Computed values

LAK on r2SCAN geometries run on a-InGaZnO4 model prepared by cooling at 270 K/ps, O atom (bonded to 1 In, 1 Ga and 2 Zn; 3.03 Å from the defect) at an O vacancy holding one H (charge -1; as H on metal; the missing O was bonded to 2 In and 2 Ga; nearest metals Ga at 2.1 Å, In at 2.4 Å, Ga at 2.4 Å, In at 2.8 Å and In at 3.2 Å) (remark: such values missed their lab check; a learned potential made the glass; it may ionize in a larger cell; metals trap two of the electrons, and in HSE06 such forms are almost never as stable as charge +1; includes a lasting rearrangement of the glass) finished: electric quadrupole coupling constant C_Q of the O-17 nucleus = 1.57 MHz